compound, system, method, remark, Ag_Si defect formation energy with chemical potentials from solid Ag and solid Si [eV], segregation energy E_seg with respect to the same type of site at a depth of 4.2 Å (negative if this site is favoured) [eV]
Ag in place of one Si atom in the top plane of the Si-terminated MnP-type RhSi(011) surface, axes b < a < c, RPBE on rescaled rev-vdW-DF2 geometries, the same calculation in rev-vdW-DF2 missed its lab check on pure metals, 1.55, -1.88